amorphous mixed oxide of indium, gallium and zinc in the atomic proportions 4:1:1, In atom (bonded to 6 O; 2.47 Å from the defect) at an O vacancy (charge +2; the missing O was bonded to 4 In; nearest metals In at 2.0 Å, In at 2.3 Å, In at 2.5 Å, In at 2.6 Å and In at 3.1 Å) / r2SCAN (remark: not checked against measurements; a learned potential made the glass; includes a lasting rearrangement of the glass; without the cell's charged background, about 0.2 eV higher per unit of positive charge; with the core hole its sign may differ) / initial-state In 1s binding energy relative to the average for indium in the defect-free film: 0.52 eV / defect-induced initial-state shift in the In 1s binding energy of the same atom: 0.38 eV
amorphous mixed oxide of indium, gallium and zinc in the atomic proportions 10:1:1, In atom (bonded to 5 O; 2.96 Å from the defect) at interstitial H (charge +1; as a hydroxyl; nearest metals Zn at 2.5 Å, In at 2.8 Å, In at 2.9 Å, In at 3.0 Å and In at 3.0 Å) / r2SCAN (remark: not checked against measurements; a learned potential made the glass; the structure isn't a minimum in HSE06; includes a lasting rearrangement of the glass; without the cell's charged background, about 0.2 eV higher per unit of positive charge; with the core hole its sign may differ) / initial-state In 1s binding energy relative to the average for indium in the defect-free film: -0.20 eV / defect-induced initial-state shift in the In 1s binding energy of the same atom: 0.10 eV
amorphous mixed oxide of indium, gallium and zinc in the atomic proportions 3:1:2, In atom (bonded to 6 O; 3.84 Å from the defect) at an O vacancy holding two H (charge +2; as one H on metal and a hydroxyl; the missing O was bonded to 1 In and 2 Zn; nearest metals Zn at 1.9 Å, Zn at 2.0 Å, In at 2.1 Å, In at 3.3 Å and Ga at 3.4 Å) / r2SCAN (remark: not checked against measurements; a learned potential made the glass; without the cell's charged background, about 0.2 eV higher per unit of positive charge; with the core hole its sign may differ) / initial-state In 1s binding energy relative to the average for indium in the defect-free film: -0.26 eV / defect-induced initial-state shift in the In 1s binding energy of the same atom: -0.02 eV
amorphous mixed oxide of indium, gallium and zinc in the atomic proportions 2:1:3, In atom (bonded to 6 O; 3.88 Å from the defect) at an O vacancy with one H 2.6 Å away (charge -1; as H on metal; the missing O was bonded to 3 In and 1 Zn; the metals nearest to the vacant site are In at 1.8 Å, Zn at 2.3 Å, In at 2.3 Å, In at 2.6 Å and Zn at 2.8 Å) / r2SCAN (remark: not checked against measurements; a learned potential made the glass; it may ionize in a larger cell; metals trap two of the electrons, and in HSE06 such forms are almost never as stable as charge +1; without the cell's charged background, about 0.2 eV higher per unit of positive charge; with the core hole its sign may differ) / initial-state In 1s binding energy relative to the average for indium in the defect-free film: -0.12 eV / defect-induced initial-state shift in the In 1s binding energy of the same atom: -0.25 eV